| crystal | symmetry | method | result | experiment |
|---|---|---|---|---|
| B4Ta2V3 | Immm | r2SCAN | theoretical density 9.75 g/cm³; energy above the lowest-energy combination of other phases 80 meV atom⁻¹; crystal binding energy relative to isolated atoms 6.86 eV/atom; DOS at the Fermi level 0.24 per eV per atom | - |
| As3Os3Si4 | Im-3m | r²SCAN+rVV10 | theoretical density 9.74 g/cm³; energy above the lowest-energy combination of other phases 137 meV atom⁻¹; crystal binding energy relative to isolated atoms 5.66 eV/atom | - |
| Au6InY | Pmm2 | PBE | theoretical density 14.72 g/cm³; energy above the lowest-energy combination of other phases 34 meV atom⁻¹; crystal binding energy relative to isolated atoms 3.49 eV/atom; DOS at the Fermi level 0.36 per eV per atom | - |
| Ca2La2Li2Te5 | Imm2 | PBE | theoretical density 5.02 g/cm³; energy above the lowest-energy combination of other phases 80 meV atom⁻¹; crystal binding energy relative to isolated atoms 3.89 eV/atom; DOS at the Fermi level 0.31 per eV per atom | - |
| B6Ir3Lu2 | Cmmm | r2SCAN | theoretical density 12.93 g/cm³; energy above the lowest-energy combination of other phases 14 meV atom⁻¹; crystal binding energy relative to isolated atoms 6.81 eV/atom; DOS at the Fermi level 0.21 per eV per atom | - |
| MnO5PV | P-1 | r²SCAN+U | theoretical density 3.93 g/cm³ | - |
| cubic perovskite O3SiSr | - | r2SCAN | theoretical density 5.55 g/cm³; crystal binding energy relative to isolated atoms 5.99 eV/atom | O3SiSr (monoclinic, C2/c): density 3.65 g/cm³ |
| K3NbSe4 | I-43m | PBE | theoretical density 3.24 g/cm³; crystal binding energy relative to isolated atoms 3.62 eV/atom | - |
| Al3Ce2La2O10 | I4/mmm | PBE | theoretical density 6.67 g/cm³; energy above the lowest-energy combination of other phases 50 meV atom⁻¹; crystal binding energy relative to isolated atoms 6.61 eV/atom; DOS at the Fermi level 0.69 per eV per atom | - |
| AuCuMgPd | P4/nmm | r2SCAN | theoretical density 10.80 g/cm³; crystal binding energy relative to isolated atoms 3.68 eV/atom; DOS at the Fermi level 0.265 per eV per atom | - |
| BaCl6CsLu | P312 | PBE | theoretical density 2.97 g/cm³; energy above the lowest-energy combination of other phases 21 meV atom⁻¹; crystal binding energy relative to isolated atoms 4.07 eV/atom | - |
| B4O7Sr | Pmn2_1 | r2SCAN | theoretical density 4.01 g/cm³; crystal binding energy relative to isolated atoms 6.69 eV/atom | density 4.01 g/cm³ (orthorhombic, single crystal) |
| AuCu2Ga | P4/nmm | r2SCAN | theoretical density 11.87 g/cm³; crystal binding energy relative to isolated atoms 3.58 eV/atom; DOS at the Fermi level 0.278 per eV per atom | - |
| LiScTiO4 | Imma | r2SCAN | theoretical density 3.44 g/cm³; crystal binding energy relative to isolated atoms 6.37 eV/atom | - |
| Co2F11Li7 | P-1 | r²SCAN+rVV10 | theoretical density 3.32 g/cm³; energy above the lowest-energy combination of other phases 51 meV atom⁻¹; crystal binding energy relative to isolated atoms 4.42 eV/atom | - |
| MgSiY | P-62m | r2SCAN | theoretical density 3.62 g/cm³; energy above the lowest-energy combination of other phases 93 meV atom⁻¹; crystal binding energy relative to isolated atoms 4.06 eV/atom; DOS at the Fermi level 0.39 per eV per atom | - |